First-principles data

Crystal & Space group & Theory & Result \\
\hline
In2ZnPt3Zr3 & #38 & DFT (r2SCAN) & abs. cross section per particle volume (small sphere in water, 400–700 nm) 12 μm²/μm³; abs. cross section per particle volume (small sphere in water, 700–1350 nm) 4.2 μm²/μm³ \\
Pt2Sr3Ge4 & #12 & DFT (r2SCAN) & ⟨V_Bader⟩(Sr) 19.5 Å3; ⟨V_Bader⟩(Pt) 30.7 Å3; ⟨V_Bader⟩(Ge) 25.3 Å3 \\
C15H12ClNO2 & #5 & r2SCAN+rVV10 & number of electrons in occupied 2p states per N atom 3.8; occupied N 2p band centre relative to the VBM -5.48 eV; number of electrons in occupied 3p states per Cl atom 5.1; occupied Cl 3p band centre relative to the VBM -3.11 eV \\
FrBa2Nb3O10 & P4/mmm & DFT (r2SCAN) & ΔE_hull 0.0 meV atom⁻¹; theoretical density 6.18 g/cm^3; E_form (SOC) -3.042 eV atom⁻¹ \\
C18H18AuN6NaO2S6 & #2 & r2SCAN+rVV10 shifted to the HSE06 gap & theoretical excess of the optical onset over the energy gap 0.12 eV; direct optical absorption onset E_onset at 10 μm⁻¹ 2.53 eV; optical absorption coefficient for vertical transitions at a wavelength of 589 nm 0.00 per μm; theoretical maximum power conversion efficiency of a 0.5 μm thick solar cell from direct absorption 14.6 % \\
MgPbF4 & #36 & DFT (r2SCAN) & number of electrons in occupied 6s states per Pb atom 1.9; occupied Pb 6s band centre relative to the VBM -4.02 eV; number of electrons in occupied 6p states per Pb atom 0.7; occupied Pb 6p band centre relative to the VBM -2.99 eV; number of electrons in occupied 2p states per F atom 5.7; occupied F 2p band centre relative to the VBM -2.22 eV \\
SrLaZn & I4mm & DFT (r2SCAN) & La NQCC (absolute value) 1.81 MHz; highest NQR transition frequency for La 0.387 MHz; electric field gradient Vzz at Zn 0.68 ×10²¹ V/m²; EFG asymmetry parameter η at the Zn site 0.00; Zn NQCC (absolute value) 1.99 MHz; highest NQR transition frequency for Zn 0.598 MHz \\
Sc6P2S & P21/c & DFT (r2SCAN) & position of the reflectivity dip 460 nm; reflectance at the dip 33 % \\